First-principles data

With optB88-vdW, we obtain for Al9 Ta1 Ti2 (C2/m) a density of states within about 0.4 eV of the Fermi level of 0.356 states/eV per atom.

Calculations on Sb2 Si1 V4 (C2/c) with HSE yield a density of states within about 0.4 eV of the Fermi level of 0.565 states/eV per atom.

Calculations on Mo3 S4 Se4 Ti1 (P3m1) with r²SCAN yield a density of states within about 0.4 eV of the Fermi level of 0.130 states/eV per atom.

Calculations on a neutral Al monovacancy (V(Al)) (6-fold site) in Ag1 Al5 Co2 Cu2 (Cm) (calculated in a cell of 30 atoms) with r²SCAN+SOC (remark: doubtful: the average over energy may be far from the value at the Fermi level itself, and can even change the other way) yield a density of states within about 0.4 eV of the Fermi level of 0.438 states/eV per atom.